Simulation summary

## Ir (space group Fm-3m), free-standing 1.16 nm thick (100) film, 6 atomic layers, with 6.7 H atoms/nm² adsorbed in an ordered layer on the top face
RPBE on rescaled r2SCAN geometries results
remark: not checked against measurements
adsorption energy per H atom (against ½ H2, negative if bound, without zero-point energy): -0.52 eV

## scandium trialuminide (Al3Sc) (space group #221), freestanding (111) thin film (t = 0.71 nm), thickness: 3 atomic layers, adsorbate: H (ordered, top side only), coverage: 3.5 atoms/nm²
PBEsol on rescaled r2SCAN geometries results
remark: not checked against measurements
adsorption energy per H atom (against ½ H2, negative if bound, without zero-point energy): -0.50 eV

## molybdenum (Mo) (space group #229), freestanding (110) thin film (t = 1.12 nm), thickness: 5 atomic layers, adsorbate: H (ordered, top side only), coverage: 7.1 atoms/nm²
r²SCAN results
remark: not checked against measurements
adsorption energy per H atom (against ½ H2, negative if bound, without zero-point energy): -0.80 eV